First-principles data

* Ni2GeSe3 (Cc): r²SCAN E<sub>f</sub> -0.21 eV atom⁻¹